DFT results

Sn₅Ge₇ (P3), P_Ge (next to 1 Ge and 3 Sn), substituted fraction x = 1/21 by SCAN → N(E) within ~0.4 eV of EF 0.188 states/eV per atom
Ni2CuIn2 (P3m1), (11-20) surface, 4.2 Å film by PBEsol → work function Φ 4.42 eV
Mg4La2PdAu (Amm2), Pt substituting for Au, 1 in 4 by r2SCAN → N(E) within ~0.4 eV of EF 0.561 states/eV per atom
BaMg₂AgGa (I4mm), (100)-oriented surface, 9.3 Å thick film by r2SCAN → work function Φ 3.04 eV
MgAuCu2 (I4/mmm), Pd substituting for Au, 20% Pd by LDA → N(E) within ~0.4 eV of EF 0.304 states/eV per atom
A-type yttrium oxide, (101̄1)-oriented surface, 5.5 Å thick film by HSE06 → mean NN distance 2.127 Å, height difference between the highest and lowest nuclei in the film 4.157 Å, smallest interatomic separation 2.048 Å
MoCuAl₂ (Cmmm), neutral Al_Mo, 32-atom cell, μi = μi(pure element) by LDA (remark: doubtful: it includes the strain energy of another functional's geometry) → ΔEf 0.11 eV
Ge₁₃Si₃ (R3m), Bi_Ge (site 9 of 13), substituted fraction x = 1/39 by r2SCAN → substitution energy 1.64 eV